Computed values

Crystal, Space group, System, Functional, Remark, Conduction-band effective mass [m_e], measured
tetragonal TlAgNaPO4, I-4, lattice fixed to that of KNaTlPO4, DFT (LDA), -, 0.65, -
tetragonal Pb4MgSSe4, I4/m, -, DFT-PBEsol, -, 0.19, -
monoclinic C3H5ClN2Se, P21/c, -, OFR2, -, 2.47, -
α-quartz SiO2, P3221, +3% shear strain between [0001] and [11-20], DFT (r2SCAN), -, 0.50, "SiO2 (amorphous): electron mass 0.5 m_e (film, tunnelling effective mass, thermally grown thin oxide, Fowler-Nordheim tunnelling)"
rhombohedral GaS, R-3m, -2% equibiaxial strain in (10-10), r²SCAN+D3(BJ), -, 0.48, -
tetragonal CdB2O4, I4/m, -, r²SCAN+D3(BJ), -, 0.57, -
triclinic C9Fe3O9Te2, P-1, under an applied pressure of 0.5 GPa, rVV10, doubtful, 4.35, -
triclinic SnSiGeO6, P1, +2.4% biaxial (010) strain at constant perpendicular cell length, DFT-PBEsol, -, 0.49, -
monoclinic Mg3Sr2BaO6, C2, -, hybrid DFT (HSE06), -, 0.41, -
monoclinic Al5Ga3PAs7, Pm, -1.6% axial strain in the [001] direction, DFT-PBEsol, -, 0.13, -
monoclinic HfLi2K2Te4, C2/m, -, hybrid DFT (HSE06), doubtful, 0.37, -
orthorhombic Bi2S2Te, Immm, -, rev-vdW-DF2, doubtful, 0.15, -
Pb2CdS2Se, Imm2, +0.75% shear strain between [001] and [100], GLLB-SC, -, 0.20, -
triclinic Hg2Ba4AsP3, P1, "P1 ordering, 44% unlike pairs", DFT (r2SCAN), -, 0.20, -
trigonal Cd3BeMg2Te6, P3m1, -1% equibiaxial strain in (0001), mBJ, -, 0.20, -
triclinic C9H7N3OTe, P-1, -, DFT (LDA), doubtful, 4.33, -
tetragonal BiAsO4, I41/amd, -, DFT (r2SCAN), -, 1.28, -
triclinic SnZnCu2O4, P-1, P-1 configuration, DFT-PBEsol, -, 0.49, -
orthorhombic C2Cl4N3P, Cmcm, -, r²SCAN+D3(BJ), doubtful, 4.38, -
C6H8S4, P1, at 4 GPa, rVV10, doubtful, 3.07, -
monoclinic C5RuSe5, C2/c, -, rVV10, -, 2.71, -
cubic WO3, -, -, DFT (LDA), doubtful, 0.23, "WO3 (P21/c): electron mass 0.9 m_e (298 K, approximate value)"
monoclinic SnTiZrPb3O9, Cm, -1.5% equibiaxial strain in (010), DFT-PBEsol, -, 0.36, -
ζ-Nb2O5, -, -, DFT (r2SCAN), -, 1.25, "Nb2O5 (α): electron mass 4 m_e (oxygen-deficient, n-type, Seebeck effect)"